Calculated properties

With DD-RSH-CAM, we obtain for V_P in Au₂BaP₄ [Fddd, orthorhombic] (remark: further charges may be stable) a transition level (+/-) above E_v of 0.25 eV and a transition level (+/-) below E_c of 0.40 eV.
With r2SCAN, we obtain for AuHfLi [P4/nmm, tetragonal] an EFG asymmetry (Au) of 0.00, a magnitude of C_Q(Au) of 195 MHz and a max. NQR freq. (Au) of 97.7 MHz.
With r2SCAN, we obtain for PtNi₃Y₂Si₄ [P4̄m2, tetragonal] a V_zz(Pt) of -11.3 ×10²¹ V/m² and an EFG asymmetry (Pt) of 0.00.
Calculations on Sn₂IrCa [Cmcm, orthorhombic] with r2SCAN yield a magnitude of C_Q(Ir) of 152 MHz and a max. NQR freq. (Ir) of 83.2 MHz.
Calculations on PdNiCuSe₄ [Imma, orthorhombic] with r2SCAN with spin–orbit coupling yield a magnetocrystalline anisotropy constant of 0.096 MJ/m³ and an E_MAE of 0.081 meV per magnetic atom.
With r2SCAN with spin–orbit coupling, we obtain for V5Co [Cmmm] a magnetocrystalline anisotropy constant of 0.029 MJ/m³ and an E_MAE of 0.014 meV per magnetic atom.
Calculations on O_F in tilasite (CaMgAsO₄F) with HSE06 yield a triple donor level (3+/2+) above E_v of 0.23 eV, a triple donor level (3+/2+) below E_c of 6.09 eV, an acceptor ionization energy (0/-) of 3.27 eV and an acceptor level (0/-) below E_c of 3.05 eV.
With r2SCAN, we obtain for Sr2RhIrO8 [P-1] a V_zz(Ir) of -19.4 ×10²¹ V/m², an EFG asymmetry (Ir) of 0.37, a magnitude of C_Q(Ir) of 383 MHz and a max. NQR freq. (Ir) of 196 MHz.